Computed values

single Fe atom adsorbed at the B step edge (triangular microfacet) of Ti(0001) by transition-state theory on r²SCAN+rVV10 with PBEsol's prefactor (remark: this method missed its lab check on barriers; the adatom is metastable, as it's lower once it enters or rearranges the surface; functionals disagree on its spin; the prefactor is assumed, and may be tenfold off; only a scale, as the barrier is under 3 kT) → rate per path of hopping along the step's foot (250 °C) 1.4e+11 s⁻¹, rate per path of hopping along the step's foot (400 °C) 2.7e+11 s⁻¹
W adatom at a close-packed Ta(110) step by transition-state theory on RPBE with PBEsol's prefactor (remark: the same calculation in r2SCAN+rVV10 missed its lab check on barriers) → rate per path of hopping along the step's foot (25 °C) 11 s⁻¹, rate per path of hopping along the step's foot (100 °C) 2000 s⁻¹, rate per path of hopping along the step's foot (250 °C) 730000 s⁻¹, rate per path of hopping along the step's foot (400 °C) 1.9e+07 s⁻¹
Sn monomer at an A step (square microfacet) on Ag(111) by transition-state theory on RPBE with r²SCAN+rVV10's prefactor (remark: the same calculation in r2SCAN+rVV10 missed its lab check on barriers) → rate per path of hopping along the step's foot (25 °C) 5e+07 s⁻¹, rate per path of hopping along the step's foot (100 °C) 4.3e+08 s⁻¹, rate per path of hopping along the step's foot (250 °C) 4.9e+09 s⁻¹, rate per path of hopping along the step's foot (400 °C) 1.9e+10 s⁻¹
Au monomer at an A step (square microfacet) on Ir(111) by transition-state theory on RPBE with r²SCAN+rVV10's prefactor (remark: the same calculation in r2SCAN+rVV10 missed its lab check on barriers) → rate per path of hopping along the step's foot (25 °C) 210000 s⁻¹, rate per path of hopping along the step's foot (100 °C) 5.7e+06 s⁻¹, rate per path of hopping along the step's foot (250 °C) 2.5e+08 s⁻¹, rate per path of hopping along the step's foot (400 °C) 2e+09 s⁻¹
Au monomer at an A step (square microfacet) on Rh(111) by transition-state theory on PBEsol (remark: the same calculation in r2SCAN+rVV10 missed its lab check on barriers) → rate per path of hopping along the step's foot (25 °C) 83000 s⁻¹, rate per path of hopping along the step's foot (100 °C) 2.7e+06 s⁻¹, rate per path of hopping along the step's foot (250 °C) 1.4e+08 s⁻¹, rate per path of hopping along the step's foot (400 °C) 1.2e+09 s⁻¹
single Mn atom adsorbed at the B step edge (triangular microfacet) of Os(0001) by transition-state theory on r²SCAN+rVV10 (remark: this method missed its lab check on barriers) → rate per path of hopping along the step's foot (25 °C) 4.6e+07 s⁻¹, rate per path of hopping along the step's foot (100 °C) 3.7e+08 s⁻¹, rate per path of hopping along the step's foot (250 °C) 3.9e+09 s⁻¹, rate per path of hopping along the step's foot (400 °C) 1.4e+10 s⁻¹